{"formula": "the reaction Al(N(CH3)2)(Me-amd)* → Al(Me-amd)* + N(CH3)2* on Al-terminated θ-CuAl2(001)", "case": "Me-amd: N,N'-dimethylacetamidinate", "xc": "rev-vdW-DF2", "remark": "this method puts whole depositions too far uphill", "energy of reaction with all species adsorbed separately [eV]": 0.12}
{"formula": "gaseous V(OiPr)2⁺", "case": "triplet, cation of: diisopropoxovanadium", "xc": "ωB97X-D3(BJ)", "charge on the V atom from Hirshfeld population analysis (HPA) [e]": 0.92, "Hirshfeld charge on each isopropoxo ligand [e]": 0.04, "Hirshfeld spin on V": 2.11, "Hirshfeld spin population on each isopropoxo ligand": -0.05}
{"formula": "otherwise saturated Cl/Si(001)-(2×1) surface", "case": "reaction SiH3CH3(g) → SiH3* + CH3* (dissociative adsorption) at the two atoms of one dimer (bare Si and bare Si), in-plane supercell area of 2.36 nm²", "xc": "r2SCAN+rVV10", "length of the new Si-Si bond in the product [Å]": 2.35, "new C-Si bond length in the product [Å]": 1.88}
{"formula": "OH adsorbed on bare W(110)", "case": "coverage 0.88 per nm², intact", "xc": "RPBE", "length of the shortest adsorbate-to-surface O-W bond [Å]": 2.15}